{"compound": "Y3GeTeSe", "space_group": "C2", "method": "LDA", "remark": "doubtful: it includes the strain energy of another functional's geometry", "energy of mixing from Y3GeTe2 and Y3GeSe2 in the Immm structure [meV/atom]": 20.04}